First-principles data

[DFT (r2SCAN)] Pu3PtIn3Ge2 (space group P-62m): calculated band gap Eg = 0.0 eV
[r2SCAN+rVV10] RbCsGeO2Se (space group C2/m): calculated band gap Eg = 3.1 eV
[hybrid DFT (HSE06)] Ga3Cu3SiSe8 (space group P-4): calculated band gap Eg = 2.0 eV
[DFT (r2SCAN)] Ga3Ir2Ca (space group Cmcm): calculated band gap Eg = 0.0 eV
[hybrid DFT (HSE06)] Y2CaS4 (space group Cmcm): calculated band gap Eg = 2.2 eV
[hybrid DFT (HSE06)] OsLiKBr6 (space group P-31c): calculated band gap Eg = 1.4 eV
[hybrid DFT (HSE06)] Fe4Bi3LaO12 (space group Pm): calculated band gap Eg = 3.1 eV
[DFT (r2SCAN)] AlPdSr (space group P4/nmm): calculated band gap Eg = 0.0 eV
[DFT (r2SCAN)] In3Pt2NiSc3 (space group P-62m): calculated band gap Eg = 0.0 eV
[DFT (r2SCAN)] ordered Cs0.875Na0.125Si (space group Pa-3): calculated band gap Eg = 1.9 eV
[hybrid DFT (HSE06)] SnThCs2Te4 (space group P2/m): calculated band gap Eg = 1.3 eV
[hybrid DFT (HSE06)] Co5Ca6O15 (space group C2): calculated band gap Eg = 2.6 eV
[DFT (r2SCAN)] Sr2CeTa2N6 (space group I4/mmm): calculated band gap Eg = 1.1 eV
[hybrid DFT (HSE06)] TiMnNa2S4 (space group P2/m): calculated band gap Eg = 0.0 eV
[hybrid DFT (HSE06)] La2NICl2 (space group C2/m): calculated band gap Eg = 3.0 eV
[DFT (r2SCAN)] Mg7Si8O22F2 (space group Pnnm): calculated band gap Eg = 5.8 eV
[hybrid DFT (HSE06)] Sr2FeIr2 (space group Immm): calculated band gap Eg = 0.0 eV
[hybrid DFT (HSE06)] ordered GeSe0.875S0.125 (space group P-1): calculated band gap Eg = 1.4 eV
[hybrid DFT (HSE06)] Y6MgTe8 (space group Fm-3m): calculated band gap Eg = 0.0 eV
[DFT (r2SCAN)] CuNiLaCa (space group Amm2): calculated band gap Eg = 0.0 eV
[hybrid DFT (HSE06)] CrMnLaCaO6 (space group Pc): calculated band gap Eg = 2.5 eV
[hybrid DFT (HSE06)] Na2Mn(SeO4)2·2H2O (space group P21/c): calculated band gap Eg = 4.1 eV
[hybrid DFT (HSE06)] AuAgCs4P2 (space group C2/m): calculated band gap Eg = 1.4 eV
[hybrid DFT (HSE06)] CaLa2ZrO6 (space group R3): calculated band gap Eg = 6.0 eV